formula & symmetry & theory & result \\
\hline
trigonal AlCdIO$_6$ & P$\bar{3}$1c, No. 163 & r2SCAN shifted to the HSE06 gap & RI at 589 nm (polarization ⊥ c) 1.92; n (E ∥ c, λ = 589 nm) 1.87 \\
monoclinic FeSeBr$_7$ & Pc, No. 7 & r2SCAN+U+rVV10 shifted to the HSE06 gap & refractive index n for 589 nm light polarised almost normal to the a–b plane 2.38; refractive index n at 3° from [100] (λ = 589 nm) 2.48; index of refraction for b-polarized light (589 nm) 2.50 \\
monoclinic FeSrF$_5$ & Cm, No. 8 & r2SCAN+U shifted to the HSE06 gap & refractive index n at 23° from [100] (λ = 589 nm) 1.50; index of refraction for b-polarized light (589 nm) 1.51; n(589 nm) at 24° from c 1.52 \\
orthorhombic WK$_3$OS$_3$Cl & Pca2$_1$, No. 29 & r2SCAN+rVV10 shifted to the HSE06 gap & n$_a$(589 nm) 2.07; index of refraction for b-polarized light (589 nm) 2.11; n (E ∥ c, λ = 589 nm) 2.04 \\